Computed values

DFT-HSE06 run on monoclinic F6K2Tl2Zn (C2/m) finished: theoretical energy band gap = 4.52 eV
DFT-r2SCAN run on Sc4Ir3Ag (P4/mmm) finished: density of states at the Fermi energy including spin-orbit interaction = 0.29 per eV per atom
DFT-r2SCAN run on Hf3Fe2Co (P4/mmm) finished: hafnium 5d density of states at the Fermi energy per eV per hafnium atom = 0.38, iron 3d density of states at the Fermi energy per eV per iron atom = 0.34, cobalt 3d density of states at the Fermi energy per eV per cobalt atom = 0.29
DFT-r2SCAN run on cubic CInRh3 (Pm-3m) finished: ωp = 1.10 eV, RMS Fermi velocity = 1.94 ×10⁵ m/s, ρ·λ = 94.2 ×10⁻¹⁶ Ω m²